Simulation summary

tetragonal Y₂AuAg₃ (P4mm) was studied in DFT (PBEsol), where its formation energy from the elements equals -0.49 eV per atom.

Ta2MoO8 (Cmm2) was studied in DFT (PBEsol), where its calculated bandgap equals 1.31 eV.

Within r2SCAN meta-GGA, tetragonal Fe₂CoGe (P4/mmm) (-1% biaxial strain in the (100) plane) (remark: without LO-TO splitting) is found to have a highest-frequency Γ mode without LO–TO splitting of 283 cm⁻¹.

Within SevenNet-l3i5 (machine-learned potential), YCo2B2 (Fddd) is found to have a modulus of rigidity (Hill average) of 48.76 GPa, a Young's modulus (Voigt–Reuss–Hill average) of 133.1 GPa, a Hill-averaged Poisson ratio of 0.365, a polycrystalline P-wave velocity of 6.066 km/s, an aggregate shear-wave velocity V_S of 2.799 km/s and a Debye temperature from elastic wave velocities of 408.0 K.

Within r2SCAN meta-GGA, Ag3Sn (Pmm2) (remark: doubtful) is found to have an intrinsic resistivity at 300 K of 10.0 uOhm cm. Measurements on Ag3Sn (Cu3Ti type (oP8), Pmmn) find a resistivity of 12.5 μΩ cm.

Within PBEsol+SOC, TiAu2 (I4/mmm) (+2.4% biaxial strain in the (100) plane) is found to have a N(E) within ~0.2 eV of E_F of 0.616 states/eV per atom, a largest on-site spin moment of 0.297 Bohr magnetons and a maximum on-site orbital magnetic moment (absolute value) of 0.050 Bohr magnetons.

rhombohedral GaSi₂Ge (R3m) was studied in r2SCAN meta-GGA, where its volumetric mass density equals 4.556 g/cc, its mean nearest-neighbour (NN) spacing equals 2.604 Å, its unit-cell parameter a equals 3.741 Å, its lattice parameter c equals 17.91 Å and its mean distance d_avg of the 7 nearest atoms from the Si site equals 2.666 Å.

rhombohedral Cd₃Zn₄Se₇ (R3) was studied in PET-OMat-S (machine-learned potential), where its bulk modulus equals 50 GPa.

rhombohedral InGa₃Al₃P₇ (R3m) was studied in PET-OMAD-S (machine-learned potential), where its C44 equals 35.26 GPa, its Hill-averaged Poisson ratio equals 0.276, its Vickers hardness (empirical model) equals 6.176 GPa, its polycrystalline P-wave velocity equals 6.134 km/s, its aggregate shear-wave velocity V_S equals 3.412 km/s and its Debye temperature from elastic wave velocities equals 410.1 K.

triclinic CdIn₂TeSSe₂ (P1) was studied in DFT (PBEsol) (remark: doubtful), where its static k value equals 11.8.

triclinic SbAs₂P₉ (P1) was studied in r2SCAN+D3(BJ), where its volume per atom equals 20.0 Å³ per atom.

orthorhombic Mo₂RhPt (Pmmm) was studied in PET-OMat-S (machine-learned potential) (remark: without LO-TO splitting), where its highest-frequency Γ mode without LO–TO splitting equals 212 cm⁻¹.